Calculated properties

[r²SCAN+rVV10] bilayer of H-WSeTe (Te-W-Se from the bottom) on H-WSeTe (Se-W-Te from the bottom) in AbA AbA stacking, anion positions in capital letters, lowest atomic plane first (remark: not checked against measurements): energy relative to AbA BcB stacking = 68.08 meV per unit cell, vdW gap d_vdW (atomic plane to atomic plane) = 4.281 Å